Calculated properties

| Crystal | Space group | Theory | Largest on-site spin moment [μ_B] |
|---|---|---|---|
| Sn2Ni2Sr | P4/nmm | PBE | 0.000 |
| FeHf2NbO8 | Cmm2 | r2SCAN | 3.986 |